{"compound": "Nd₂HoIn₃Te₆", "space_group": "C2/m", "method": "r2SCAN+rVV10", "formation energy [eV atom⁻¹]": -1.14}
{"compound": "RbCu₂ZrCl₈", "space_group": "P1̄", "method": "r2SCAN+U+rVV10", "mean Rb Bader volume [Å3]": 28.4, "mean Cu Bader volume [Å3]": 13.5, "mean Zr Bader volume [Å3]": 11.7, "mean Cl Bader volume [Å3]": 30.0}
{"compound": "YZr2Al2", "space_group": "P4/mbm", "method": "DFT (r2SCAN)", "Im ε_inter at ħω = 3 eV": 13, "Im ε_inter at ħω = 5 eV": 9.2}
{"compound": "RbLiTlSe₂", "space_group": "C2/m", "method": "r2SCAN+rVV10", "n(Rb 4p) per atom summed over filled states": 6.0, "centre of gravity of the occupied Rb 4p states with respect to the Fermi energy [eV]": -11.94, "n(Tl 6s) per atom summed over filled states": 1.5, "centre of gravity of the occupied Tl 6s states with respect to the Fermi energy [eV]": -5.95, "n(Tl 6p) per atom summed over filled states": 1.5, "n(Se 4p) per atom summed over filled states": 4.9}
{"compound": "Sr₁₆Ti₁₂O₃₉", "space_group": "P1", "method": "r2SCAN+U", "μ_0M_s [T]": 0.009, "spin polarisation P(E_F) [%]": 35}
{"compound": "C5H13NO", "space_group": "P21/c", "method": "r2SCAN+SOC", "magnitude of the valence-band spin splitting [meV]": 0.00, "VB spin-splitting coefficient α [eV Å]": 0.00, "CB spin splitting [meV]": 0.00, "k-linear conduction-band spin-splitting coefficient [eV Å]": 0.00}
{"compound": "V₃Cr₃B₄", "space_group": "Amm2", "method": "DFT (r2SCAN)", "ω_p [eV]": 3.46, "Fermi velocity v_F (rms) [×10⁵ m/s]": 3.27, "interconnect figure of merit ρλ [×10⁻¹⁶ Ω m²]": 14.3, "minimum plasma frequency [eV]": 3.45, "highest plasma frequency ω_p in any direction [eV]": 3.49, "best-axis ρλ [×10⁻¹⁶ Ω m²]": 12.4}
{"compound": "CrAm₂TaO₆", "space_group": "C2/m", "method": "r2SCAN+U", "abs(C_Q) for Ta [MHz]": 223, "highest NQR transition frequency for Ta [MHz]": 44.8}
{"compound": "Cs₂NaAsF₆", "space_group": "Fm3̄m", "method": "DFT (r2SCAN)", "hull distance [meV atom⁻¹]": 52, "cohesive energy per atom [eV atom⁻¹]": 3.75, "calculated density [g cm⁻³]": 4.55}
{"compound": "CsAgCu2Cl4", "space_group": "I222", "method": "r2SCAN+rVV10", "abs(C_Q) for Cl [MHz]": 15.7, "highest NQR transition frequency for Cl [MHz]": 8.97}
{"compound": "BiZrO₄", "space_group": "P1̄", "method": "DFT (r2SCAN)", "24 component of the elastic stiffness tensor in Voigt notation [GPa]": 21.2, "25 component of the elastic stiffness tensor in Voigt notation [GPa]": -1.7, "26 component of the elastic stiffness tensor in Voigt notation [GPa]": -20.1, "34 component of the elastic stiffness tensor in Voigt notation [GPa]": 9.2, "35 component of the elastic stiffness tensor in Voigt notation [GPa]": -11.9, "36 component of the elastic stiffness tensor in Voigt notation [GPa]": -7.3}
{"compound": "ZrAuB", "space_group": "Cmcm", "method": "DFT (r2SCAN)", "44 component of the elastic stiffness tensor in Voigt notation [GPa]": 120, "55 component of the elastic stiffness tensor in Voigt notation [GPa]": 166, "66 component of the elastic stiffness tensor in Voigt notation [GPa]": 136}
{"compound": "Zr₃Ga₅", "space_group": "Cmcm", "method": "DFT (r2SCAN)", "abs. cross section per particle volume (small sphere in water, 400–700 nm) [μm²/μm³]": 11, "abs. cross section per particle volume (small sphere in water, 700–1350 nm) [μm²/μm³]": 4.9}
{"compound": "Sr2FeF7", "space_group": "P21/c", "method": "r2SCAN+U", "calculated bandgap [eV]": 4.09}
{"compound": "CaY₁₅O₂₄", "space_group": "C2", "method": "DFT (r2SCAN)", "modulus of rigidity (G) [GPa]": 57.6, "tensile modulus [GPa]": 152, "Poisson's coefficient ν": 0.32, "calculated density [g cm⁻³]": 4.87, "inverse volume compressibility [GPa]": 143, "universal anisotropic index": 0.20}
{"compound": "Ca7Pd4Sn13", "space_group": "P4/m", "method": "DFT (r2SCAN)", "3d-projected local density of states at the Fermi level per eV per calcium atom": 0.31, "4d-projected local density of states at the Fermi level per eV per palladium atom": 0.20, "5s-projected local density of states at the Fermi level per eV per tin atom": 0.051, "5p-projected local density of states at the Fermi level per eV per tin atom": 0.40}
{"compound": "MnNiAs6", "space_group": "C2/m", "method": "DFT (r2SCAN)", "n(As 4p) per atom summed over filled states": 3.4, "centre of gravity of the occupied As 4p states with respect to the Fermi energy [eV]": -3.94}
{"compound": "Sr₃HfRuO₇", "space_group": "I4mm", "system": "Ru-99 Mossbauer data", "method": "DFT (r2SCAN)", "isomer shift at Ru nuclei with respect to a metallic Ru absorber [mm/s]": -0.35, "ruthenium nuclear quadrupole coupling e²Qq [mm/s]": -0.63, "principal component of the electric field gradient at the ruthenium site [×10²¹ V/m²]": -8.08, "η of the EFG at Ru": 0.00}
{"compound": "Sn4SiTe6", "space_group": "Cc", "method": "r2SCAN+rVV10", "principal component of the electric field gradient at the silicon site [×10²¹ V/m²]": -1.26, "η of the EFG at Si": 0.69}
{"compound": "Pd2InGe", "space_group": "P21/m", "method": "DFT (r2SCAN)", "Im ε_inter at ħω = 0.5 eV": 75, "Im ε_inter at ħω = 0.75 eV": 38, "Im ε_inter at ħω = 1 eV": 29, "Im ε_inter at ħω = 1.25 eV": 22, "Im ε_inter at ħω = 1.5 eV": 14, "Im ε_inter at ħω = 2 eV": 11}
{"compound": "BiCO₃", "space_group": "R3̄m", "method": "r2SCAN+rVV10 shifted to the HSE06 gap", "calculated absorption onset relative to the band gap [eV]": 0.21, "direct-transition absorption onset at α = 10 × 10⁴ cm⁻¹ [eV]": 3.05, "α at 589 nm (direct transitions only) [per μm]": 0.00, "theoretical maximum power conversion efficiency of a 0.5 μm thick solar cell from direct absorption [%]": 8.8}
{"compound": "MgMnGe", "space_group": "P4/nmm", "method": "DFT (r2SCAN)", "450 nm reflectance [%]": 47, "550 nm reflectance [%]": 51, "633 nm reflectance [%]": 48, "650 nm reflectance [%]": 48}
{"compound": "FrBeF₃", "space_group": "Pnma", "method": "DFT (r2SCAN)", "calculated minimum direct band gap [eV]": 7.14, "calculated band gap including spin-orbit coupling [eV]": 6.90, "calculated lowest direct energy gap with spin–orbit effects [eV]": 6.93}
{"compound": "Ba₂CePaO₆", "space_group": "Fm3̄m", "method": "DFT (r2SCAN)", "mean Ba Bader volume [Å3]": 26.3, "mean Ce Bader volume [Å3]": 16.9, "mean Pa Bader volume [Å3]": 15.2, "mean O Bader volume [Å3]": 16.1}
{"compound": "Mg₅PdAu₂Sn₂", "space_group": "P4/mbm", "method": "DFT (r2SCAN)", "formation energy [eV atom⁻¹]": -0.38}
{"compound": "C3H7CdCl2NO2", "space_group": "Pna21", "method": "hybrid DFT (HSE06)", "calculated minimum direct band gap [eV]": 5.80, "calculated band gap including spin-orbit coupling [eV]": 5.80}
{"compound": "Rb2LiPbF6", "space_group": "R-3m", "method": "DFT (r2SCAN)", "formation energy [eV atom⁻¹]": -2.75}
{"compound": "La₂Cu₄AlSn₃", "space_group": "P4̄m2", "method": "DFT (r2SCAN)", "principal component of the electric field gradient at the lanthanum site [×10²¹ V/m²]": 5.34, "η of the EFG at La": 0.58, "abs(C_Q) for La [MHz]": 26.6, "highest NQR transition frequency for La [MHz]": 5.50, "principal component of the electric field gradient at the aluminum site [×10²¹ V/m²]": -2.53, "η of the EFG at Al": 0.00}
{"compound": "lithium monophosphide (LiP)", "space_group": "P2₁2₁2₁", "method": "hybrid DFT (HSE06)", "calculated minimum direct band gap [eV]": 1.82, "calculated band gap including spin-orbit coupling [eV]": 1.67}
{"compound": "Ti₆PtSn", "space_group": "Pm3̄", "method": "DFT (r2SCAN)", "n(Ti 3d) per atom summed over filled states": 3.0, "centre of gravity of the occupied Ti 3d states with respect to the Fermi energy [eV]": -1.20, "n(Pt 5d) per atom summed over filled states": 8.8, "centre of gravity of the occupied Pt 5d states with respect to the Fermi energy [eV]": -3.94, "n(Sn 5s) per atom summed over filled states": 1.3, "centre of gravity of the occupied Sn 5s states with respect to the Fermi energy [eV]": -8.40}
{"compound": "HfZr₂Pt", "space_group": "P4/mmm", "method": "DFT (r2SCAN)", "average volume per atom [A^3/atom]": 20.4}
{"compound": "Y₃ScMg₁₂", "space_group": "P4/mmm", "method": "DFT (r2SCAN)", "lightness (L*)": 77, "a*": 4, "b* value": 5, "chroma in the CIE L*a*b* colour space": 6}